We ran r2SCAN on 15R-SiC (20 GPa) and found that its a-axis lattice constant is 3.002 Å, its c is 36.82 Å, its density ρ is 3.476 g/cm³, its mean nearest-neighbor separation is 1.838 Å, its minimum distance from Si to its nearest neighbors is 1.837 Å and its longest Si bond length in the first coordination shell is 1.846 Å. Experiment gives SiC (15R, R3m) at ambient pressure a = 3.07 Å (298 K) and a density of 3.21 g/cm³.

We ran PET-OMat-S (machine-learned potential) on Ag2HgGeTe4 (I-42m, no. 121) and found that its mean atomic volume is 33.3 Å³/atom.